Simulation summary

Compound	Symmetry	System	Method	Remark	Highest Γ-point phonon frequency [1/cm]
BaLuO<sub>6</sub>I	P312	+1% biaxial strain in the (0001) plane	MACE-MPA-0 (machine-learned potential)	without LO-TO splitting	658